DFT results

Q: What does DFT (PBEsol) give for Mg₄Ga₂N (space group #141) (remark: without LO-TO splitting)?
A: The highest zone-center phonon is 532 cm-1.

Q: What does DFT (PBEsol) give for TaCo8 (space group I4/mmm) (remark: without LO-TO splitting)?
A: The highest zone-center phonon is 285 cm-1.